Computed values

ZnTe(110)/LaYO₃(001) heterostructure by r2SCAN+rVV10 with HSE06 band edges -> valence band offset (film relative to the substrate) 1.98 eV, conduction band offset (film relative to the substrate) -2.34 eV
LaFeO₃(100)/perovskite CaSnO₃(100) heterostructure by r2SCAN+rVV10 with HSE06 band edges -> valence band offset (film relative to the substrate) 1.43 eV, conduction band offset (film relative to the substrate) 0.882 eV
cubic GaN(110)/SiO₂(101) [I4̄2d] heterostructure by r2SCAN+rVV10 with HSE06 band edges -> valence band offset (film relative to the substrate) 1.98 eV, conduction band offset (film relative to the substrate) -2.84 eV [expt.: the interface of GaN with SiO2: valence band offset 3.2 eV (GaN's edge is the higher, jet vapour deposited SiO2, F-N plot); the interface of GaN with SiO2 (amorphous): conduction band offset 3.6 eV (in size, film)]
AgBr(100)/SiB₃(010) heterostructure by r2SCAN+rVV10 with HSE06 band edges -> valence band offset (film relative to the substrate) -0.151 eV, conduction band offset (film relative to the substrate) -0.396 eV
AlAs(100)/SiO₂(001) [P4₁2₁2] heterostructure, lattice match 2 by r2SCAN+rVV10 with HSE06 band edges -> valence band offset (film relative to the substrate) 2.98 eV, conduction band offset (film relative to the substrate) -2.60 eV
K₂PtCl₆(100)/Tl₂PtCl₆(100) heterostructure, lattice match 3 by r2SCAN+rVV10 with HSE06 band edges -> valence band offset (film relative to the substrate) -0.335 eV, conduction band offset (film relative to the substrate) 0.0291 eV
Li₃Sb(111)/SrMg₂Bi₂(0001) heterostructure by r2SCAN+rVV10 with HSE06 band edges -> valence band offset (film relative to the substrate) -0.596 eV, conduction band offset (film relative to the substrate) -0.132 eV
cubic ZnS(110)/KMgF₃(100) heterostructure by r2SCAN+rVV10 with HSE06 band edges -> valence band offset (film relative to the substrate) 3.45 eV, conduction band offset (film relative to the substrate) -2.94 eV
P42/mnm GeO2(100) on P63/m Si3N4(10-10), fit 2 by r2SCAN+rVV10 with HSE06 band edges -> valence band offset (film relative to the substrate) -3.11 eV, conduction band offset (film relative to the substrate) -5.15 eV
Ba₂ZrO₄(001)/BaZrO₃(100) heterostructure by r2SCAN+rVV10 with HSE06 band edges -> valence band offset (film relative to the substrate) 0.0950 eV, conduction band offset (film relative to the substrate) 0.0258 eV
Rb₂S(111)/Rb₂Se(111) heterostructure by r2SCAN+rVV10 with HSE06 band edges -> valence band offset (film relative to the substrate) -0.238 eV, conduction band offset (film relative to the substrate) 0.0908 eV
AgInTe₂(110)/CdTe(110) heterostructure by r2SCAN+rVV10 with HSE06 band edges -> valence band offset (film relative to the substrate) 0.271 eV, conduction band offset (film relative to the substrate) -0.224 eV